When Ti3VW2Rh3Ga3 in Imm2 is calculated with MACE-MPA-0 (machine-learned potential) (remark: not the ground state), the transverse acoustic velocity v_T in polycrystalline form is 2.846 km s⁻¹ and the Debye temperature from elastic constants is 388.4 K.
When HfZr3O2 in C2/m is calculated with SevenNet-0 (machine-learned potential) (remark: doubtful: it relaxed to a cell whose proportions differ from the given one's by over 8%), the transverse acoustic velocity v_T in polycrystalline form is 2.398 km s⁻¹ and the Debye temperature from elastic constants is 316.4 K.
When Ac4Se3SCl4 in P-43m is calculated with PBEsol, the transverse acoustic velocity v_T in polycrystalline form is 1.824 km s⁻¹ and the Debye temperature from elastic constants is 196.8 K.
We ran MACE-MPA-0 (machine-learned potential) on K2SrCdNiS4 in Cm and found that its transverse acoustic velocity v_T in polycrystalline form is 1.802 km s⁻¹ and its Debye temperature from elastic constants is 198.8 K.
We ran PBEsol on Zn3HgW2O8 in P1 and found that its transverse acoustic velocity v_T in polycrystalline form is 2.192 km s⁻¹ and its Debye temperature from elastic constants is 303.9 K.
We ran r²SCAN on In2Ni2Te in P-6m2 and found that its transverse acoustic velocity v_T in polycrystalline form is 1.725 km s⁻¹ and its Debye temperature from elastic constants is 212.8 K.
We ran MACE-MPA-0+D3(BJ) (machine-learned potential) on AgAlSnTeS3 in P1 and found that its transverse acoustic velocity v_T in polycrystalline form is 1.663 km s⁻¹ and its Debye temperature from elastic constants is 188.7 K.
When TaWCoRu5 in Immm is calculated with PET-OMat-S (machine-learned potential), the transverse acoustic velocity v_T in polycrystalline form is 3.160 km s⁻¹ and the Debye temperature from elastic constants is 433.4 K.